{"formula": "HfTaAu", "sg": "#129", "case": "(100) facet, 10.3 Å thin film", "xc": "r2SCAN", "density of states within about 0.2 eV of the Fermi level [states/eV per atom]": 0.787}